Relaxed structures from a DFT study of these cases:
- tricarbonyl(trimethylenemethane)ruthenium adsorbed on a full inhibitor layer of 1,3-diisopropylimidazol-2-ylidene (bound by IiPr → IiPr*; 1.3 per nm²) on bare Cu(111)
- the reaction Ru(tmm)(CO)3 → Ru(tmm)(CO)2* + CO* (Ru(tmm)(CO)3 = tricarbonyl(trimethylenemethane)ruthenium) at a full inhibitor layer of 1,3-diisopropylimidazol-2-ylidene (bound by IiPr → IiPr*; 1.3 per nm²) on bare Cu(111)
- the reaction Ru(tmm)(CO)3 → Ru(CO)3* + tmm* (Ru(tmm)(CO)3 = tricarbonyl(trimethylenemethane)ruthenium) at a full inhibitor layer of 1,3-diisopropylimidazol-2-ylidene (bound by IiPr → IiPr*; 1.3 per nm²) on bare Cu(111)
- the reaction [C9H16N2]* + Ru(tmm)(CO)3 → [C9H16N2]Ru(tmm)(CO)2* + CO (Ru(tmm)(CO)3 = tricarbonyl(trimethylenemethane)ruthenium) at a full inhibitor layer of 1,3-diisopropylimidazol-2-ylidene (bound by IiPr → IiPr*; 1.3 per nm²) on bare Cu(111)
- tricarbonyl(trimethylenemethane)ruthenium adsorbed on a full inhibitor layer of 1,3-diisopropylimidazol-2-ylidene (bound by IiPr → IiPr*; 1.3 per nm²), less one molecule per cell, on bare Cu(111)
- the reaction Ru(tmm)(CO)3 → Ru(tmm)(CO)2* + CO* (Ru(tmm)(CO)3 = tricarbonyl(trimethylenemethane)ruthenium) at a full inhibitor layer of 1,3-diisopropylimidazol-2-ylidene (bound by IiPr → IiPr*; 1.3 per nm²), less one molecule per cell, on bare Cu(111)

They can include metastable forms and reference structures, such as a clean host or a free molecule. Learned potentials proposed many of the starting structures, and made any amorphous part.

A slab (C18Cu108H32N4), relaxed in r2SCAN+rVV10 with the first 54 atoms held:
162
Lattice="13.0813 0 0 -6.5407 11.3288 0 0 0 25" pbc="T T F"
Cu 2.907 0 6
Cu 7.267 0 6
Cu 11.628 0 6
Cu 0.727 1.259 6
Cu 5.087 1.259 6
Cu 9.448 1.259 6
Cu -1.454 2.518 6
Cu 2.907 2.518 6
Cu 7.267 2.518 6
Cu 0.727 3.776 6
Cu 5.087 3.776 6
Cu 9.448 3.776 6
Cu -1.454 5.035 6
Cu 2.907 5.035 6
Cu 7.267 5.035 6
Cu -3.634 6.294 6
Cu 0.727 6.294 6
Cu 5.087 6.294 6
Cu -1.454 7.553 6
Cu 2.907 7.553 6
Cu 7.267 7.553 6
Cu -3.634 8.811 6
Cu 0.727 8.811 6
Cu 5.087 8.811 6
Cu -5.814 10.07 6
Cu -1.453 10.07 6
Cu 2.907 10.07 6
Cu 1.454 0 8.056
Cu 5.814 0 8.056
Cu 10.174 0 8.056
Cu -0.727 1.259 8.056
Cu 3.634 1.259 8.056
Cu 7.994 1.259 8.056
Cu 1.454 2.518 8.056
Cu 5.814 2.518 8.056
Cu 10.174 2.518 8.056
Cu -0.727 3.776 8.056
Cu 3.634 3.776 8.056
Cu 7.994 3.776 8.056
Cu -2.907 5.035 8.056
Cu 1.454 5.035 8.056
Cu 5.814 5.035 8.056
Cu -0.727 6.294 8.056
Cu 3.634 6.294 8.056
Cu 7.994 6.294 8.056
Cu -2.907 7.553 8.056
Cu 1.454 7.553 8.056
Cu 5.814 7.553 8.056
Cu -5.087 8.811 8.056
Cu -0.727 8.811 8.056
Cu 3.634 8.811 8.056
Cu -2.907 10.07 8.056
Cu 1.454 10.07 8.056
Cu 5.814 10.07 8.056
Cu 8.737 0.01 10.142
Cu 2.173 1.248 10.089
Cu 10.865 1.238 10.142
Cu 6.533 1.253 10.088
Cu -0.003 2.502 10.081
Cu 4.348 2.499 10.086
Cu 2.176 3.761 10.087
Cu 6.539 3.765 10.089
Cu 10.889 3.766 10.085
Cu -0.007 5.024 10.09
Cu 4.354 5.019 10.079
Cu 8.714 5.019 10.09
Cu -2.197 6.289 10.09
Cu 2.171 6.284 10.094
Cu 6.551 6.301 10.138
Cu -0.007 7.535 10.089
Cu 4.353 7.549 10.089
Cu 8.68 7.531 10.141
Cu -2.187 8.795 10.079
Cu 2.171 8.808 10.089
Cu -4.377 10.06 10.088
Cu -0.003 10.056 10.077
Cu 4.362 10.056 10.099
Cu -2.187 11.315 10.088
Cu 6.525 11.314 10.095
Cu 8.731 2.473 10.157
Cu 6.549 8.766 10.163
Cu 0.723 1.243 12.125
Cu 5.066 1.242 12.13
Cu -1.446 2.511 12.066
Cu 2.895 2.502 12.143
Cu 7.244 2.499 12.14
Cu 5.068 3.746 12.105
Cu 0.728 3.767 12.121
Cu 9.438 3.776 12.123
Cu -1.455 5.038 12.112
Cu 2.885 5.013 12.122
Cu 7.268 5 12.114
Cu 0.714 6.279 12.145
Cu 5.052 6.278 12.067
Cu 9.442 6.271 12.139
Cu -1.46 7.54 12.129
Cu 2.883 7.536 12.128
Cu -3.638 8.8 12.072
Cu 0.711 8.788 12.115
Cu 2.905 10.045 12.125
Cu -1.464 10.053 12.114
Cu 7.255 10.065 12.132
Cu -3.64 11.324 12.119
Cu 0.703 11.316 12.072
Cu 5.082 11.304 12.145
Cu 5.066 8.792 12.151
Cu 9.452 1.265 12.589
Cu 7.243 7.515 12.587
H -1.696 2.956 13.975
H 5.384 5.738 13.962
H -3.984 9.07 14.011
H 1.052 11.029 14.009
C 9.508 1.296 14.595
C 7.217 7.436 14.593
H -0.127 1.414 15.111
C -1.675 2.917 15.077
H 0.462 3.076 15.121
H 3.213 5.624 15.082
C 5.349 5.779 15.064
H 3.804 7.286 15.079
C -3.974 9.037 15.113
H -1.836 9.052 15.136
H -1.096 11.122 15.134
C 1.044 11.06 15.111
H 6.197 1.381 15.203
H 4.927 3.685 15.157
H 6.652 4.06 15.248
H 10.095 4.629 15.247
H -1.262 5.014 15.175
H -2.528 7.436 15.192
H 0.496 8.989 15.176
H -3.494 11.125 15.183
H 2.232 9.268 15.28
H -5.22 10.787 15.279
N 10.348 1.974 15.439
N 6.401 6.725 15.434
N 8.712 0.594 15.46
C -0.313 2.412 15.513
C 3.982 6.287 15.485
N 8.007 8.14 15.461
C 6.276 0.353 15.563
C -1.995 4.313 15.582
C 5.659 4.382 15.574
C -2.646 8.457 15.561
C 1.26 9.642 15.606
C -4.237 10.446 15.609
H -0.224 2.382 16.603
H 3.883 6.317 16.574
H 6.18 0.344 16.653
H 5.605 4.328 16.664
H -1.952 4.363 16.674
H -2.548 8.462 16.65
H 1.196 9.575 16.696
H -4.181 10.51 16.7
C 9.048 0.827 16.773
C 10.08 1.696 16.759
C 6.677 6.988 16.756
C 7.69 7.879 16.773
H 8.532 0.358 17.592
H 10.641 2.136 17.564
H 6.133 6.524 17.559
H 8.205 8.344 17.595

A slab (C25Cu108H38N4O3Ru), relaxed in r2SCAN+rVV10 with the first 54 atoms held:
179
Lattice="13.0813 0 0 -6.5407 11.3288 0 0 0 27.5" pbc="T T F"
Cu 2.907 0 6
Cu 7.267 0 6
Cu 11.628 0 6
Cu 0.727 1.259 6
Cu 5.087 1.259 6
Cu 9.448 1.259 6
Cu -1.454 2.518 6
Cu 2.907 2.518 6
Cu 7.267 2.518 6
Cu 0.727 3.776 6
Cu 5.087 3.776 6
Cu 9.448 3.776 6
Cu -1.454 5.035 6
Cu 2.907 5.035 6
Cu 7.267 5.035 6
Cu -3.634 6.294 6
Cu 0.727 6.294 6
Cu 5.087 6.294 6
Cu -1.454 7.553 6
Cu 2.907 7.553 6
Cu 7.267 7.553 6
Cu -3.634 8.811 6
Cu 0.727 8.811 6
Cu 5.087 8.811 6
Cu -5.814 10.07 6
Cu -1.453 10.07 6
Cu 2.907 10.07 6
Cu 1.454 0 8.055
Cu 5.814 0 8.055
Cu 10.174 0 8.055
Cu -0.727 1.259 8.055
Cu 3.634 1.259 8.055
Cu 7.994 1.259 8.055
Cu 1.454 2.518 8.055
Cu 5.814 2.518 8.055
Cu 10.174 2.518 8.055
Cu -0.727 3.776 8.055
Cu 3.634 3.776 8.055
Cu 7.994 3.776 8.055
Cu -2.907 5.035 8.055
Cu 1.454 5.035 8.055
Cu 5.814 5.035 8.055
Cu -0.727 6.294 8.055
Cu 3.634 6.294 8.055
Cu 7.994 6.294 8.055
Cu -2.907 7.553 8.055
Cu 1.454 7.553 8.055
Cu 5.814 7.553 8.055
Cu -5.087 8.811 8.055
Cu -0.727 8.811 8.055
Cu 3.634 8.811 8.055
Cu -2.907 10.07 8.055
Cu 1.454 10.07 8.055
Cu 5.814 10.07 8.055
Cu -0.037 5.05 10.03
Cu 0.02 0.014 10.148
Cu 8.725 0.005 10.149
Cu 2.164 1.242 10.128
Cu 6.534 1.229 10.111
Cu -0.017 2.476 10.069
Cu 4.357 2.488 10.089
Cu 10.892 3.747 10.09
Cu 2.172 3.766 10.066
Cu 6.538 3.76 10.092
Cu 4.342 5.03 10.1
Cu 8.708 5.016 10.085
Cu -2.215 6.279 10.078
Cu 2.169 6.269 10.104
Cu 6.547 6.307 10.129
Cu -0.01 7.525 10.089
Cu 8.679 7.536 10.13
Cu 4.363 7.551 10.084
Cu -2.187 8.811 10.093
Cu 2.182 8.798 10.067
Cu 6.568 8.783 10.137
Cu -4.357 10.079 10.113
Cu 0.003 10.05 10.059
Cu 4.392 10.062 10.079
Cu -2.173 11.326 10.129
Cu 10.866 1.239 10.165
Cu 8.711 2.464 10.16
Cu 0.621 3.833 11.953
Cu 2.963 10.011 12.049
Cu 11.603 2.511 12.134
Cu 2.888 2.556 12.094
Cu 5.071 3.812 12.095
Cu 9.414 3.756 12.102
Cu -1.503 5.027 12.105
Cu 7.268 5.05 12.11
Cu 5.091 6.305 12.098
Cu 9.416 6.276 12.133
Cu -1.472 7.491 12.092
Cu 2.925 7.508 12.111
Cu 0.77 8.708 12.079
Cu -3.652 8.774 12.094
Cu 5.137 8.775 12.122
Cu -1.379 9.961 12.121
Cu -5.799 10.056 12.146
Cu 0.75 11.211 12.117
Cu 5.109 11.305 12.135
Cu 5.091 1.318 12.175
Cu 7.245 2.499 12.161
Cu 2.867 5.011 12.221
Cu 0.71 6.257 12.18
Cu -3.615 11.327 12.195
Cu 0.719 1.336 12.362
Cu 9.458 1.202 12.621
Cu 7.3 7.542 12.874
H 2.671 9.899 13.973
C -0.527 10.621 13.951
C 3.738 0.323 14.098
C 5.167 0.455 14.138
C 5.755 1.751 14.158
Ru 1.496 3.386 14.18
H 9.019 3.73 14.228
H 4.834 6.7 14.334
H 0.504 10.789 14.262
H 6.807 1.823 14.424
H 6.347 4.666 14.438
H -0.903 9.689 14.373
H -3.195 10.697 14.416
H 3.18 1.164 14.484
H 5.129 2.545 14.53
H -3.596 8.917 14.485
C 9.29 1.104 14.637
C 0.546 1.783 14.566
H -1.681 3.074 14.582
H 4.605 4.352 14.556
H -2.749 6.642 14.645
H 4.626 8.723 14.816
H 4.968 10.45 14.818
C 7.312 7.486 14.895
H -1.926 4.773 14.962
C 0.797 4.927 14.984
C 5.462 4.796 15.069
C 2.882 9.95 15.056
O 0.021 0.977 15.236
C 9.409 3.545 15.244
H -1.49 7.748 15.173
H 1.984 8.014 15.212
C 10.906 3.76 15.268
C 5.14 6.25 15.292
C 4.356 9.672 15.277
N 9.139 0.002 15.435
C -2.479 7.358 15.424
N 9.137 2.135 15.524
C -3.499 8.479 15.487
C 2.629 3.154 15.636
O 0.399 5.804 15.636
N 6.336 6.983 15.715
C 1.949 8.967 15.741
H 0.917 9.317 15.724
H 8.646 5.453 15.783
H 3.089 6.039 15.824
N 8.248 7.942 15.791
H 5.602 4.273 16.017
C 8.688 4.457 16.216
H -2.176 10.009 16.209
H -1.775 3.588 16.272
C 4.011 6.372 16.3
H 4.595 9.634 16.345
H 7.668 4.129 16.405
H -2.4 6.838 16.383
C -3.103 9.529 16.517
O 3.262 3.011 16.598
H 3.877 7.392 16.646
H -3.866 10.3 16.63
C 8.911 0.339 16.748
C 8.91 1.687 16.804
H 2.231 8.784 16.78
C 6.655 7.117 17.043
C 7.86 7.721 17.092
H 9.22 4.53 17.169
H 4.178 5.719 17.16
H -2.911 9.069 17.489
H 2.228 10.931 17.517
H 8.768 2.352 17.635
H 6.008 6.784 17.832
H -4.626 8.013 17.936

A slab (C25Cu108H38N4O3Ru), relaxed in r2SCAN+rVV10 with the first 54 atoms held:
179
Lattice="13.0813 0 0 -6.5407 11.3288 0 0 0 27.5" pbc="T T F"
Cu 2.907 0 6
Cu 7.267 0 6
Cu 11.628 0 6
Cu 0.727 1.259 6
Cu 5.087 1.259 6
Cu 9.448 1.259 6
Cu -1.454 2.518 6
Cu 2.907 2.518 6
Cu 7.267 2.518 6
Cu 0.727 3.776 6
Cu 5.087 3.776 6
Cu 9.448 3.776 6
Cu -1.454 5.035 6
Cu 2.907 5.035 6
Cu 7.267 5.035 6
Cu -3.634 6.294 6
Cu 0.727 6.294 6
Cu 5.087 6.294 6
Cu -1.454 7.553 6
Cu 2.907 7.553 6
Cu 7.267 7.553 6
Cu -3.634 8.811 6
Cu 0.727 8.811 6
Cu 5.087 8.811 6
Cu -5.814 10.07 6
Cu -1.453 10.07 6
Cu 2.907 10.07 6
Cu 1.454 0 8.055
Cu 5.814 0 8.055
Cu 10.174 0 8.055
Cu -0.727 1.259 8.055
Cu 3.634 1.259 8.055
Cu 7.994 1.259 8.055
Cu 1.454 2.518 8.055
Cu 5.814 2.518 8.055
Cu 10.174 2.518 8.055
Cu -0.727 3.776 8.055
Cu 3.634 3.776 8.055
Cu 7.994 3.776 8.055
Cu -2.907 5.035 8.055
Cu 1.454 5.035 8.055
Cu 5.814 5.035 8.055
Cu -0.727 6.294 8.055
Cu 3.634 6.294 8.055
Cu 7.994 6.294 8.055
Cu -2.907 7.553 8.055
Cu 1.454 7.553 8.055
Cu 5.814 7.553 8.055
Cu -5.087 8.811 8.055
Cu -0.727 8.811 8.055
Cu 3.634 8.811 8.055
Cu -2.907 10.07 8.055
Cu 1.454 10.07 8.055
Cu 5.814 10.07 8.055
Cu 8.73 0.006 10.141
Cu 2.165 1.241 10.103
Cu 6.539 1.239 10.107
Cu -0.01 2.488 10.087
Cu 4.368 2.494 10.054
Cu 8.735 2.466 10.142
Cu 10.9 3.75 10.092
Cu 2.167 3.765 10.077
Cu 6.538 3.766 10.085
Cu -0.029 5.04 10.051
Cu 4.334 5.027 10.097
Cu 8.717 5.015 10.086
Cu -2.2 6.304 10.093
Cu 2.176 6.266 10.107
Cu 6.546 6.303 10.139
Cu -0.014 7.547 10.086
Cu 4.355 7.544 10.081
Cu 8.681 7.525 10.114
Cu -2.194 8.815 10.087
Cu 2.154 8.801 10.105
Cu 6.555 8.771 10.14
Cu -4.371 10.069 10.101
Cu 0.007 10.081 10.112
Cu 4.371 10.052 10.083
Cu -6.541 11.327 10.116
Cu -2.189 11.31 10.092
Cu 10.869 1.24 10.17
Cu 2.958 2.5 12.048
Cu 0.639 3.832 12.033
Cu 5.066 1.257 12.106
Cu -1.434 2.519 12.138
Cu 7.283 2.531 12.114
Cu 5.084 3.76 12.08
Cu 9.441 3.764 12.108
Cu 7.27 5.027 12.106
Cu -1.503 5.062 12.089
Cu 0.709 6.285 12.098
Cu 5.06 6.277 12.092
Cu 9.408 6.282 12.139
Cu -1.498 7.547 12.135
Cu 2.899 7.518 12.115
Cu -3.732 8.756 12.083
Cu 5.106 8.76 12.121
Cu 2.941 10.034 12.079
Cu 7.251 10.036 12.139
Cu -1.486 10.059 12.115
Cu 5.099 11.297 12.121
Cu 7.375 0.074 12.182
Cu 0.731 1.253 12.248
Cu 2.866 4.975 12.241
Cu 0.709 8.771 12.156
Cu -3.655 11.314 12.178
Cu 9.561 1.291 12.759
Cu 7.249 7.48 12.841
C -0.631 9.082 13.976
C -2.035 11.182 13.969
Ru 1.649 2.956 14.122
H 5.127 5.862 14.093
C -0.771 10.514 14.111
C 6.945 0.012 14.174
H 3.098 10.07 14.154
H 4.511 0.89 14.297
H -1.466 8.462 14.296
H 0.323 8.675 14.325
H -2.932 10.661 14.276
H -1.382 3.812 14.42
H 9.215 3.831 14.365
H -3.865 8.886 14.541
H 6.788 1.01 14.578
H 5.18 3.501 14.589
H 6.846 4.09 14.611
H 5.504 10.243 14.626
H 1.272 10.858 14.588
C 1.14 4.678 14.676
C 9.774 1.276 14.768
C 7.19 7.28 14.85
C 0.34 1.86 14.867
H 4.912 8.601 14.888
H -1.993 5.377 14.955
C 5.883 4.144 15.126
C 5.342 5.56 15.132
H -5.439 10.618 15.107
C -1.946 4.314 15.207
O 0.799 5.666 15.191
C 3.431 10.106 15.205
C 9.737 3.754 15.332
C 4.864 9.627 15.259
C 2.903 2.51 15.44
H 3.297 5.107 15.415
O -0.414 1.281 15.537
H 2.349 8.283 15.519
N 9.883 0.186 15.592
N 9.775 2.322 15.65
N 6.34 6.518 15.607
C -4.137 8.97 15.603
N 7.912 7.95 15.803
C 4.064 5.675 15.932
C -4.737 10.338 15.891
H 8.745 5.517 15.972
H 3.735 6.709 16.016
C 2.516 9.224 16.048
H -3.967 11.105 15.954
H 5.981 3.753 16.142
H -1.398 4.201 16.145
H 1.547 9.687 16.232
O 3.582 2.244 16.344
H -2.54 7.665 16.297
H -2.138 9.39 16.263
H 5.25 9.653 16.282
C 8.973 4.536 16.386
C -2.927 8.67 16.478
H 8.042 4.055 16.676
H -5.273 10.329 16.843
C 9.967 0.548 16.913
H 4.164 5.244 16.931
C 9.902 1.894 16.951
C 6.515 6.726 16.952
H 2.974 8.983 17.011
C 7.502 7.634 17.077
H 9.582 4.695 17.279
H -3.168 8.765 17.538
H 5.939 6.21 17.697
H 3.525 11.156 17.704
H 9.935 2.572 17.783
H 7.941 8.072 17.955

A slab (C18Cu108H32N4), relaxed in r2SCAN+rVV10 with the first 54 atoms held:
162
Lattice="13.0813 0 0 -6.5407 11.3288 0 0 0 25" pbc="T T F"
Cu 2.907 0 6
Cu 7.267 0 6
Cu 11.628 0 6
Cu 0.727 1.259 6
Cu 5.087 1.259 6
Cu 9.448 1.259 6
Cu -1.454 2.518 6
Cu 2.907 2.518 6
Cu 7.267 2.518 6
Cu 0.727 3.776 6
Cu 5.087 3.776 6
Cu 9.448 3.776 6
Cu -1.454 5.035 6
Cu 2.907 5.035 6
Cu 7.267 5.035 6
Cu -3.634 6.294 6
Cu 0.727 6.294 6
Cu 5.087 6.294 6
Cu -1.454 7.553 6
Cu 2.907 7.553 6
Cu 7.267 7.553 6
Cu -3.634 8.811 6
Cu 0.727 8.811 6
Cu 5.087 8.811 6
Cu -5.814 10.07 6
Cu -1.453 10.07 6
Cu 2.907 10.07 6
Cu 1.454 0 8.056
Cu 5.814 0 8.056
Cu 10.174 0 8.056
Cu -0.727 1.259 8.056
Cu 3.634 1.259 8.056
Cu 7.994 1.259 8.056
Cu 1.454 2.518 8.056
Cu 5.814 2.518 8.056
Cu 10.174 2.518 8.056
Cu -0.727 3.776 8.056
Cu 3.634 3.776 8.056
Cu 7.994 3.776 8.056
Cu -2.907 5.035 8.056
Cu 1.454 5.035 8.056
Cu 5.814 5.035 8.056
Cu -0.727 6.294 8.056
Cu 3.634 6.294 8.056
Cu 7.994 6.294 8.056
Cu -2.907 7.553 8.056
Cu 1.454 7.553 8.056
Cu 5.814 7.553 8.056
Cu -5.087 8.811 8.056
Cu -0.727 8.811 8.056
Cu 3.634 8.811 8.056
Cu -2.907 10.07 8.056
Cu 1.454 10.07 8.056
Cu 5.814 10.07 8.056
Cu 8.73 0.014 10.141
Cu 2.172 1.246 10.09
Cu 6.532 1.249 10.094
Cu -0.003 2.503 10.085
Cu 4.347 2.494 10.085
Cu 8.726 2.475 10.142
Cu 2.177 3.759 10.091
Cu 6.539 3.76 10.085
Cu 10.897 3.762 10.082
Cu -0.001 5.023 10.088
Cu 4.354 5.02 10.08
Cu 8.715 5.026 10.083
Cu -2.197 6.289 10.09
Cu 2.171 6.282 10.095
Cu 6.545 6.302 10.137
Cu -0.011 7.533 10.089
Cu 4.351 7.548 10.091
Cu 8.676 7.535 10.147
Cu -2.186 8.796 10.087
Cu 2.17 8.804 10.085
Cu -4.371 10.056 10.086
Cu -0.003 10.057 10.085
Cu 4.364 10.058 10.095
Cu -2.184 11.313 10.09
Cu 6.527 11.318 10.091
Cu 10.863 1.242 10.15
Cu 6.545 8.766 10.152
Cu 0.724 1.246 12.132
Cu 5.072 1.24 12.144
Cu -1.433 2.508 12.09
Cu 2.897 2.498 12.144
Cu 7.25 2.49 12.14
Cu 5.066 3.743 12.089
Cu 0.729 3.764 12.128
Cu 9.44 3.778 12.086
Cu -1.446 5.04 12.097
Cu 2.886 5.013 12.127
Cu 7.27 4.996 12.095
Cu 0.716 6.281 12.148
Cu 5.046 6.277 12.081
Cu 9.44 6.28 12.139
Cu -1.462 7.541 12.14
Cu 2.883 7.536 12.131
Cu -3.632 8.798 12.094
Cu 0.71 8.785 12.108
Cu 5.066 8.79 12.148
Cu 2.911 10.047 12.098
Cu -1.461 10.053 12.13
Cu 7.255 10.063 12.103
Cu -3.633 11.326 12.111
Cu 0.703 11.315 12.097
Cu 5.085 11.306 12.146
Cu 9.462 1.276 12.578
Cu 7.233 7.508 12.578
H 10.788 3.514 13.947
H 5.788 5.343 13.958
H -4.556 9.535 13.997
H 1.646 10.573 14
C 9.428 1.413 14.58
C 7.203 7.42 14.584
C 10.77 3.518 15.05
H 3.641 4.952 15.078
H 9.208 5.023 15.091
C 5.743 5.392 15.059
H -2.229 5.651 15.128
H 4.01 6.679 15.05
C -4.565 9.519 15.099
C 1.671 10.588 15.103
H 1.671 0.308 15.192
H -0.523 2.308 15.195
H 5.584 3.268 15.204
H -0.236 4.049 15.155
H 2.137 8.498 15.209
H -2.604 8.62 15.202
H 3.562 9.544 15.165
H -0.21 9.588 15.186
H -2.619 10.383 15.185
H 6.711 10.705 15.197
H 6.198 0.017 15.25
H 7.248 3.842 15.291
N 8.816 0.548 15.444
N 9.898 2.397 15.411
N 6.641 6.492 15.422
N 7.822 8.28 15.448
C -0.896 3.272 15.548
C 10.205 4.853 15.502
C 4.317 5.718 15.469
C 6.225 4.058 15.604
C 2.552 9.441 15.571
C -3.127 9.502 15.579
C 0.242 10.492 15.598
C -5.346 10.732 15.577
H -0.853 3.296 16.641
H 10.162 4.934 16.593
H 4.215 5.752 16.557
C 8.898 0.98 16.747
C 9.58 2.145 16.726
H 6.169 4.021 16.696
C 6.905 6.775 16.742
H 2.609 9.399 16.663
H -3.059 9.523 16.671
H 0.188 10.437 16.69
H -5.371 10.788 16.669
C 7.652 7.901 16.759
H 9.863 2.808 17.524
H 6.539 6.162 17.546
H 8.47 0.429 17.565
H 8.07 8.457 17.579

A slab (C16Cu108H22N2O3Ru), relaxed in r2SCAN+rVV10 with the first 54 atoms held:
152
Lattice="13.0813 0 0 -6.5407 11.3288 0 0 0 25" pbc="T T F"
Cu 2.907 0 6
Cu 7.267 0 6
Cu 11.628 0 6
Cu 0.727 1.259 6
Cu 5.087 1.259 6
Cu 9.448 1.259 6
Cu -1.454 2.518 6
Cu 2.907 2.518 6
Cu 7.267 2.518 6
Cu 0.727 3.776 6
Cu 5.087 3.776 6
Cu 9.448 3.776 6
Cu -1.454 5.035 6
Cu 2.907 5.035 6
Cu 7.267 5.035 6
Cu -3.634 6.294 6
Cu 0.727 6.294 6
Cu 5.087 6.294 6
Cu -1.454 7.553 6
Cu 2.907 7.553 6
Cu 7.267 7.553 6
Cu -3.634 8.811 6
Cu 0.727 8.811 6
Cu 5.087 8.811 6
Cu -5.814 10.07 6
Cu -1.453 10.07 6
Cu 2.907 10.07 6
Cu 1.454 0 8.056
Cu 5.814 0 8.056
Cu 10.174 0 8.056
Cu -0.727 1.259 8.056
Cu 3.634 1.259 8.056
Cu 7.994 1.259 8.056
Cu 1.454 2.518 8.056
Cu 5.814 2.518 8.056
Cu 10.174 2.518 8.056
Cu -0.727 3.776 8.056
Cu 3.634 3.776 8.056
Cu 7.994 3.776 8.056
Cu -2.907 5.035 8.056
Cu 1.454 5.035 8.056
Cu 5.814 5.035 8.056
Cu -0.727 6.294 8.056
Cu 3.634 6.294 8.056
Cu 7.994 6.294 8.056
Cu -2.907 7.553 8.056
Cu 1.454 7.553 8.056
Cu 5.814 7.553 8.056
Cu -5.087 8.811 8.056
Cu -0.727 8.811 8.056
Cu 3.634 8.811 8.056
Cu -2.907 10.07 8.056
Cu 1.454 10.07 8.056
Cu 5.814 10.07 8.056
Cu 8.738 0.012 10.133
Cu 2.178 1.247 10.089
Cu 10.866 1.24 10.134
Cu 6.534 1.25 10.073
Cu -0.007 2.509 10.071
Cu 4.353 2.51 10.082
Cu 8.721 2.474 10.131
Cu 2.176 3.768 10.089
Cu 6.542 3.781 10.109
Cu 10.894 3.769 10.075
Cu -0.003 5.026 10.083
Cu 4.354 5.029 10.09
Cu 8.708 5.02 10.086
Cu -2.208 6.283 10.109
Cu 2.173 6.28 10.088
Cu 6.536 6.298 10.116
Cu -0.008 7.532 10.085
Cu 8.695 7.536 10.112
Cu 4.364 7.562 10.119
Cu -2.192 8.793 10.084
Cu 2.177 8.804 10.09
Cu -0.003 10.049 10.075
Cu 4.371 10.041 10.123
Cu -4.383 10.059 10.112
Cu -2.183 11.312 10.085
Cu 6.54 11.295 10.115
Cu 6.545 8.784 10.197
Cu 2.933 0.019 12.11
Cu 11.609 0.008 12.116
Cu 0.72 1.279 12.087
Cu 5.07 1.259 12.102
Cu -1.448 2.512 12.071
Cu 2.9 2.526 12.124
Cu 7.237 2.506 12.106
Cu 9.465 3.731 12.065
Cu 0.723 3.776 12.12
Cu 5.057 3.766 12.125
Cu -1.451 5.025 12.108
Cu 2.882 5.023 12.139
Cu 0.71 6.278 12.136
Cu 5.03 6.274 12.116
Cu -1.457 7.538 12.133
Cu 2.864 7.526 12.113
Cu -3.607 8.803 12.106
Cu 0.702 8.787 12.111
Cu -1.463 10.05 12.11
Cu 2.881 10.055 12.109
Cu 0.698 11.31 12.052
Cu 7.238 5.019 12.153
Cu 9.445 6.278 12.156
Cu 7.269 7.506 12.316
Cu 5.074 8.788 12.29
Cu -5.772 10.078 12.264
Cu 9.394 1.26 12.578
C 8.07 5.98 13.904
H 7.108 0.037 13.963
H 11.349 2.708 14.015
H 7.64 4.976 14.099
H 9.156 5.869 14.082
C -5.297 10.439 14.245
C 4.641 9.261 14.272
C 9.294 1.281 14.582
Ru 6.556 8.935 14.604
O 3.575 9.455 14.719
O -4.5 11.178 14.683
H 5.49 6.222 14.884
C 7.543 6.905 14.921
H 6.128 2.049 15.01
H -3.753 8.116 15.044
C 7.089 0.111 15.063
H 5.016 0.677 15.08
H -0.362 0.937 15.068
H 0.447 2.506 15.111
C 11.386 2.616 15.113
H -0.565 9.628 15.2
H -1.067 4.656 15.281
H 1.183 9.386 15.322
N 8.391 0.681 15.418
N 10.231 1.78 15.446
H 10.263 4.436 15.429
C 6.195 6.874 15.395
C 5.969 1.061 15.45
C -0.4 1.936 15.5
C 8.35 7.936 15.486
C 0.36 10.038 15.613
C -1.848 4.011 15.692
C 6.216 9.661 16.305
H 5.9 1.165 16.537
H 6.017 6.995 16.457
H -0.292 1.852 16.584
H 8.29 8.125 16.551
C 8.77 0.789 16.735
H 0.268 10.038 16.702
C 9.93 1.479 16.754
H -1.752 4.007 16.781
O 5.988 10.135 17.325
H 8.189 0.371 17.537
H 10.562 1.77 17.573
